Simulation summary

r²SCAN run on orthorhombic Nb₃VB₇ (space group Cmcm, No. 63) finished: nearest neighbours (B–B) = 1.70 Å, nearest neighbours (V–B) = 2.18 Å, nearest neighbours (Nb–B) = 2.38 Å
r²SCAN run on tetragonal YPt₆Ga (space group P4/mmm, No. 123) finished: nearest neighbours (Pt–Ga) = 2.74 Å, nearest neighbours (Pt–Pt) = 2.74 Å, nearest neighbours (Y–Pt) = 2.85 Å
r²SCAN run on monoclinic Tb₃Ni₁₉B₁₀ (space group C2/m, No. 12) finished: nearest neighbours (B–B) = 1.80 Å, nearest neighbours (Ni–B) = 2.02 Å, nearest neighbours (Tb–Ni) = 2.76 Å, nearest neighbours (Tb–B) = 2.78 Å
r²SCAN run on Rb2EuGaSi4O12 (space group C2/c) finished: nearest neighbours (Si–O) = 1.60 Å, nearest neighbours (Ga–O) = 1.81 Å, nearest neighbours (Eu–O) = 2.25 Å, nearest neighbours (Rb–O) = 2.87 Å
r²SCAN run on CoTi6N4 (space group Cmcm) finished: nearest neighbours (Ti–N) = 2.04 Å, nearest neighbours (Co–Ti) = 2.38 Å
r²SCAN run on hexagonal Zr₃RhPt₂Zn₃ (space group P6̄2m, No. 189) finished: nearest neighbours (Rh–Zn) = 2.60 Å, nearest neighbours (Pt–Zn) = 2.67 Å, nearest neighbours (Zr–Pt) = 2.81 Å
r²SCAN run on orthorhombic Mg₂Pd₈As (space group Immm, No. 71) finished: nearest neighbours (Pd–As) = 2.39 Å, nearest neighbours (Mg–Pd) = 2.71 Å, nearest neighbours (Pd–Pd) = 2.71 Å
r²SCAN run on monoclinic Pd₂InSb (space group P2₁/c, No. 14) finished: nearest neighbours (Pd–Sb) = 2.65 Å, nearest neighbours (Pd–In) = 2.69 Å
r²SCAN run on rhombohedral YRu₃Si₇ (space group R3̄c, No. 167) finished: nearest neighbours (Ru–Si) = 2.43 Å, nearest neighbours (Y–Ru) = 3.04 Å
r²SCAN run on monoclinic CaCoSi₂ (space group P2₁/m, No. 11) finished: nearest neighbours (Co–Si) = 2.25 Å, nearest neighbours (Ca–Si) = 2.93 Å
r²SCAN run on tetragonal ScTiS (space group P4/nmm, No. 129) finished: nearest neighbours (Ti–S) = 2.49 Å, nearest neighbours (Sc–S) = 2.59 Å
r²SCAN run on La2Zn3InGa4 (space group P-4m2) finished: nearest neighbours (Zn–Ga) = 2.44 Å, nearest neighbours (In–Ga) = 2.70 Å, nearest neighbours (La–Ga) = 3.30 Å
r²SCAN run on orthorhombic HfCoAl₂ (space group Cmcm, No. 63) finished: nearest neighbours (Co–Al) = 2.40 Å, nearest neighbours (Hf–Co) = 2.59 Å
r2SCAN+U run on monoclinic Sr₆CaMn₄O₁₃ (space group P2₁, No. 4) finished: nearest neighbours (Mn–O) = 1.85 Å, nearest neighbours (Ca–O) = 2.33 Å, nearest neighbours (Sr–O) = 2.40 Å
r²SCAN run on orthorhombic TiNb₅Co₆ (space group Immm, No. 71) finished: nearest neighbours (Ti–Co) = 2.62 Å, nearest neighbours (Nb–Co) = 2.64 Å
r²SCAN run on CrNi9Cu2 (space group P4/mmm) finished: nearest neighbours (Ni–Cu) = 2.47 Å, nearest neighbours (Ni–Ni) = 2.47 Å, nearest neighbours (Cr–Ni) = 2.48 Å